tetragonal (P42/nmc) Hf0.75Zr0.25O2:Mg with Mg at a cation-site fraction of 3.12% and compensating V_O at an O-site fraction of 1.56%, 0 GPa, Hf23Zr8MgO63 quasirandom supercell, single configuration
functional: DFT-r2SCAN
remark: not checked against measurements
shortest edge of the pseudocubic cell: 5.070 Å
middle edge of the pseudocubic cell: 5.070 Å
longest edge of the pseudocubic cell: 5.191 Å

antipolar Pbca-HfO2 with 6.25% of the host cations replaced by erbium and 1.56% of the oxygen sites left vacant to compensate, coherent with the (001) plane of the polar phase at -2% biaxial strain, in its own most stable orientation, one SQS supercell (Hf30Er2O63)
functional: r2SCAN+rVV10
remark: not checked against measurements
shortest edge of the pseudocubic cell: 4.931 Å
middle edge of the pseudocubic cell: 5.139 Å
longest edge of the pseudocubic cell: 5.247 Å

polar orthorhombic (Pca21) ZrO2 with Zn on 3.12% of the cation sites and compensating vacancies on 1.56% of the O sites, coherent with the (001) plane of the polar phase at -2% biaxial strain, in its own most stable orientation, one SQS supercell (Zr31ZnO63)
functional: r2SCAN+rVV10
remark: not checked against measurements
shortest edge of the pseudocubic cell: 4.957 Å
middle edge of the pseudocubic cell: 5.158 Å
longest edge of the pseudocubic cell: 5.286 Å

monoclinic (P21/c) ZrO2 with Mg on 3.12% of the cation sites, compensating vacancies on 1.56% of the O sites and uncompensated vacancies on 3.12% of the O sites, stress-free, one quasi-random Zr31MgO61 cell
functional: r2SCAN+rVV10
remark: not checked against measurements
shortest edge of the pseudocubic cell: 5.140 Å
middle edge of the pseudocubic cell: 5.198 Å
longest edge of the pseudocubic cell: 5.305 Å

Y/V co-doped tetragonal HfO2 (P42/nmc) with 3.12% Y and 3.12% V on the cation sites, 0 GPa, Hf30YVO64 quasirandom supercell, single configuration
functional: r2SCAN+rVV10
remark: not checked against measurements; the tetragonal cell is distorted, and is tetragonal only on average
shortest edge of the pseudocubic cell: 5.059 Å
middle edge of the pseudocubic cell: 5.067 Å
longest edge of the pseudocubic cell: 5.199 Å

monoclinic Hf0.5Zr0.5O2 of space group P21/c doped with Y at a 12.5% cation-site fraction and F at a 6.25% anion-site fraction, 0 GPa, Hf14Zr14Y4O60F4 quasirandom supercell, single configuration
functional: r2SCAN+rVV10
remark: not checked against measurements
shortest edge of the pseudocubic cell: 5.172 Å
middle edge of the pseudocubic cell: 5.225 Å
longest edge of the pseudocubic cell: 5.326 Å

monoclinic ZrO2 of space group P21/c doped with Sc at a 6.25% cation-site fraction and Cl at a 3.12% anion-site fraction, 0 GPa, Zr30Sc2O62Cl2 quasirandom supercell, single configuration
functional: DFT-HSE06
remark: not checked against measurements
shortest edge of the pseudocubic cell: 5.162 Å
middle edge of the pseudocubic cell: 5.248 Å
longest edge of the pseudocubic cell: 5.288 Å

antipolar orthorhombic (Pbca) HfO2 with Gd on 12.5% of the cation sites and compensating vacancies on 3.12% of the O sites, clamped to the polar phase's (001) plane at 0% biaxial strain, in its own lowest orientation, one quasi-random Hf28Gd4O62 cell
functional: DFT-r2SCAN
remark: not checked against measurements
shortest edge of the pseudocubic cell: 5.077 Å
middle edge of the pseudocubic cell: 5.126 Å
longest edge of the pseudocubic cell: 5.274 Å

monoclinic (P21/c) Hf0.5Zr0.5O2 with Sr on 3.12% of the cation sites and W on 3.12% of the cation sites, stress-free, one quasi-random Hf15Zr15SrWO64 cell
functional: DFT-PBEsol
remark: not checked against measurements
shortest edge of the pseudocubic cell: 5.126 Å
middle edge of the pseudocubic cell: 5.205 Å
longest edge of the pseudocubic cell: 5.282 Å

(Sr, Mo):ZrO2, antipolar orthorhombic Pbca, Sr/(all cations) = 6.25%, Mo/(all cations) = 6.25%, 0 GPa, Zr28Sr2Mo2O64 quasirandom supercell, single configuration
functional: DFT-r2SCAN
remark: not checked against measurements
shortest edge of the pseudocubic cell: 5.075 Å
middle edge of the pseudocubic cell: 5.128 Å
longest edge of the pseudocubic cell: 5.277 Å

polar orthorhombic (Pca21) Hf0.5Zr0.5O2 with N on 3.12% of the anion sites and compensating vacancies on 1.56% of the O sites, clamped to the polar phase's (111) plane at -2% biaxial strain, in its own lowest orientation, one quasi-random Hf16Zr16O61N2 cell
functional: r2SCAN+rVV10
remark: not checked against measurements
shortest edge of the pseudocubic cell: 5.020 Å
middle edge of the pseudocubic cell: 5.046 Å
longest edge of the pseudocubic cell: 5.207 Å

monoclinic ZrO2 of space group P21/c doped with Al at a 6.25% cation-site fraction and Cl at a 3.12% anion-site fraction, 0 GPa, Zr30Al2O62Cl2 quasirandom supercell, single configuration
functional: DFT-r2SCAN
remark: not checked against measurements
shortest edge of the pseudocubic cell: 5.169 Å
middle edge of the pseudocubic cell: 5.173 Å
longest edge of the pseudocubic cell: 5.405 Å

tetragonal (P42/nmc) Hf0.5Zr0.5O2 with Ba on 6.25% of the cation sites and compensating vacancies on 3.12% of the O sites, clamped to the polar phase's (111) plane at 0% biaxial strain, in its own lowest orientation, one quasi-random Hf15Zr15Ba2O62 cell
functional: DFT-r2SCAN
remark: not checked against measurements; the tetragonal cell is distorted, and is tetragonal only on average
shortest edge of the pseudocubic cell: 5.118 Å
middle edge of the pseudocubic cell: 5.182 Å
longest edge of the pseudocubic cell: 5.217 Å

tetragonal (P42/nmc) HfO2 with Ba on 6.25% of the cation sites and W on 6.25% of the cation sites, stress-free, one quasi-random Hf28Ba2W2O64 cell
functional: DFT-r2SCAN
remark: not checked against measurements; the tetragonal cell is distorted, and is tetragonal only on average
shortest edge of the pseudocubic cell: 5.135 Å
middle edge of the pseudocubic cell: 5.149 Å
longest edge of the pseudocubic cell: 5.226 Å

tetragonal (P42/nmc) ZrO2:Al with Al at a cation-site fraction of 12.5% and compensating V_O at an O-site fraction of 3.12%, coherent with the (111) plane of the polar phase at +2% biaxial strain, in its own most stable orientation, one SQS supercell (Zr28Al4O62)
functional: DFT (LDA)
remark: not checked against measurements; the tetragonal cell is distorted, and is tetragonal only on average
shortest edge of the pseudocubic cell: 5.033 Å
middle edge of the pseudocubic cell: 5.058 Å
longest edge of the pseudocubic cell: 5.162 Å

monoclinic (P21/c) Hf0.5Zr0.5O2 with Zn on 6.25% of the cation sites and W on 6.25% of the cation sites, stress-free, one quasi-random Hf14Zr14Zn2W2O64 cell
functional: DFT-PBEsol
remark: not checked against measurements
shortest edge of the pseudocubic cell: 5.100 Å
middle edge of the pseudocubic cell: 5.174 Å
longest edge of the pseudocubic cell: 5.268 Å

antipolar orthorhombic HfO2 (Pbca) with 6.25% of the cations replaced by Y and 3.12% of the anions by H, 0 GPa, Hf30Y2O62H2 quasirandom supercell, single configuration
functional: DFT-r2SCAN
remark: not checked against measurements
shortest edge of the pseudocubic cell: 5.020 Å
middle edge of the pseudocubic cell: 5.083 Å
longest edge of the pseudocubic cell: 5.239 Å

(Sr, Ta):ZrO2, antipolar orthorhombic Pbca, Sr/(all cations) = 3.12%, Ta/(all cations) = 6.25%, 0 GPa, Zr29Ta2SrO64 quasirandom supercell, single configuration
functional: DFT (LDA)
remark: not checked against measurements
shortest edge of the pseudocubic cell: 4.992 Å
middle edge of the pseudocubic cell: 5.038 Å
longest edge of the pseudocubic cell: 5.214 Å

tetragonal (P42/nmc) ZrO2:Sc with Sc at a cation-site fraction of 12.5% and compensating V_O at an O-site fraction of 3.12%, coherent with the (001) plane of the polar phase at -2% biaxial strain, in its own most stable orientation, one SQS supercell (Zr28Sc4O62)
functional: DFT-PBEsol
remark: not checked against measurements
shortest edge of the pseudocubic cell: 4.952 Å
middle edge of the pseudocubic cell: 5.114 Å
longest edge of the pseudocubic cell: 5.152 Å

Y/W co-doped tetragonal HfO2 (P42/nmc) with 12.5% Y and 6.25% W on the cation sites, 0 GPa, Hf26Y4W2O64 quasirandom supercell, single configuration
functional: DFT-r2SCAN
remark: not checked against measurements; the tetragonal cell is distorted, and is tetragonal only on average
shortest edge of the pseudocubic cell: 5.089 Å
middle edge of the pseudocubic cell: 5.123 Å
longest edge of the pseudocubic cell: 5.216 Å

polar orthorhombic (Pca21) HfO2 with Ba on 6.25% of the cation sites and compensating vacancies on 3.12% of the O sites, clamped to the polar phase's (111) plane at +2% biaxial strain, in its own lowest orientation, one quasi-random Hf30Ba2O62 cell
functional: DFT-PBEsol
remark: not checked against measurements
shortest edge of the pseudocubic cell: 5.064 Å
middle edge of the pseudocubic cell: 5.141 Å
longest edge of the pseudocubic cell: 5.268 Å

tetragonal P42/nmc ZrO2 co-doped with La on 6.25% of cation sites and Cl on 3.12% of anion sites, 0 GPa, Zr30La2O62Cl2 quasirandom supercell, single configuration
functional: DFT (LDA)
remark: not checked against measurements; the tetragonal cell is distorted, and is tetragonal only on average
shortest edge of the pseudocubic cell: 5.107 Å
middle edge of the pseudocubic cell: 5.151 Å
longest edge of the pseudocubic cell: 5.191 Å

substoichiometric polar Pca2_1 ZrO2 with uncompensated oxygen vacancies occupying 1.56% of the O sublattice, in its most stable orientation for a coherent match to the (001) plane of the polar polymorph under +2% biaxial strain, Zr32O63 supercell
functional: DFT-r2SCAN
remark: not checked against measurements
shortest edge of the pseudocubic cell: 5.013 Å
middle edge of the pseudocubic cell: 5.174 Å
longest edge of the pseudocubic cell: 5.390 Å

aluminum and tantalum co-doped o-HfO2 (Pbcn), dopant contents 6.25% Al and 6.25% Ta of cation sites, coherent with the (001) plane of the polar phase at -2% biaxial strain, in its own most stable orientation, one SQS supercell (Hf28Al2Ta2O64)
functional: DFT (LDA)
remark: not checked against measurements
shortest edge of the pseudocubic cell: 4.842 Å
middle edge of the pseudocubic cell: 5.075 Å
longest edge of the pseudocubic cell: 5.611 Å

monoclinic (P21/c) ZrO2 with La on 6.25% and Sc on 6.25% of cation sites and compensating vacancies on 3.12% of O sites, 0 GPa, Zr28La2Sc2O62 quasirandom supercell, single configuration
functional: DFT-HSE06
remark: not checked against measurements
shortest edge of the pseudocubic cell: 5.186 Å
middle edge of the pseudocubic cell: 5.219 Å
longest edge of the pseudocubic cell: 5.322 Å

polar orthorhombic (Pca21) Hf0.5Zr0.5O2 with Gd on 12.5% of the cation sites and compensating vacancies on 3.12% of the O sites, coherent with the (111) plane of the polar phase at -2% biaxial strain, in its own most stable orientation, one SQS supercell (Hf14Zr14Gd4O62)
functional: DFT-PBEsol
remark: not checked against measurements
shortest edge of the pseudocubic cell: 5.068 Å
middle edge of the pseudocubic cell: 5.105 Å
longest edge of the pseudocubic cell: 5.211 Å

antipolar o-phase of ZrO2 with space group P 2_1/b 2_1/c 2_1/a (Pbca), +3% biaxial strain relative to the polar phase's (101) plane, lowest-energy orientation for this phase
functional: DFT-r2SCAN
remark: not checked against measurements
shortest edge of the pseudocubic cell: 5.137 Å
middle edge of the pseudocubic cell: 5.185 Å
longest edge of the pseudocubic cell: 5.224 Å

(Sr, Nb) co-doped monoclinic ZrO2 (P21/c) with 6.25% Sr and 12.5% Nb on the cation sites, 0 GPa, Zr26Nb4Sr2O64 quasirandom supercell, single configuration
functional: DFT-PBEsol
remark: not checked against measurements
shortest edge of the pseudocubic cell: 5.143 Å
middle edge of the pseudocubic cell: 5.224 Å
longest edge of the pseudocubic cell: 5.288 Å

antipolar orthorhombic (Pbca) ZrO2 with Ba on 3.12% of the cation sites and Ta on 6.25% of the cation sites, stress-free, one quasi-random Zr29Ta2BaO64 cell
functional: DFT-r2SCAN
remark: not checked against measurements
shortest edge of the pseudocubic cell: 5.060 Å
middle edge of the pseudocubic cell: 5.116 Å
longest edge of the pseudocubic cell: 5.281 Å

Ti-doped antipolar orthorhombic Pbca HfO2 with 6.25% of the cation sites occupied by Ti, coherent with the (111) plane of the polar phase at -2% biaxial strain, in its own most stable orientation, one SQS supercell (Hf30Ti2O64)
functional: DFT (LDA)
remark: not checked against measurements
shortest edge of the pseudocubic cell: 4.900 Å
middle edge of the pseudocubic cell: 4.952 Å
longest edge of the pseudocubic cell: 5.125 Å

(Y, P):Hf0.5Zr0.5O2, antipolar orthorhombic Pbca, Y/(all cations) = 6.25%, P/(all cations) = 6.25%, 0 GPa, Hf14Zr14Y2P2O64 quasirandom supercell, single configuration
functional: r2SCAN+rVV10
remark: not checked against measurements
shortest edge of the pseudocubic cell: 5.067 Å
middle edge of the pseudocubic cell: 5.094 Å
longest edge of the pseudocubic cell: 5.234 Å

Si-doped antipolar orthorhombic Pbca Hf0.75Zr0.25O2 with 6.25% of the cation sites occupied by Si, 0 GPa, Hf23Zr7Si2O64 quasirandom supercell, single configuration
functional: DFT-PBEsol
remark: not checked against measurements
shortest edge of the pseudocubic cell: 4.983 Å
middle edge of the pseudocubic cell: 5.048 Å
longest edge of the pseudocubic cell: 5.185 Å